How well do first-principles methods describe ZnBr2 (P42/nmc)?

Lattice constant c: calculated: r2SCAN+D3(BJ) 11.5 Å | measured: 11.4 Å (HgI2 type (C13), tetragonal)
Lattice constant a: calculated: r2SCAN+D3(BJ) 3.844 Å | measured: 3.87 Å (HgI2 type (C13), tetragonal)